Simulation summary

Crystal; System; Method; Remark; Initial-state contribution to the Zn 1s binding energy shift from the average over Zn atoms in the defect-free film [eV]; Initial-state Zn 1s core-level binding energy shift relative to the same atom in the defect-free structure [eV]
amorphous GaZnO_x (Ga/Zn = 1/5); "Zn atom (bonded to 5 O; 3.17 Å from the defect) at an O vacancy with one H 2.4 Å away (charge -1; as H on metal; the missing O was bonded to 4 Zn; the metals nearest to the vacant site are Zn at 1.6 Å, Zn at 1.6 Å, Zn at 1.8 Å, Zn at 2.3 Å and Zn at 3.2 Å)"; r2SCAN meta-GGA; "not checked against measurements; a learned potential made the glass; the structure isn't a minimum in HSE06; it may ionize in a larger cell; metals trap two of the electrons, and in HSE06 such forms are almost never as stable as charge +1; without the cell's charged background, about 0.2 eV higher per unit of positive charge; with the core hole its sign may differ"; -0.39; -0.19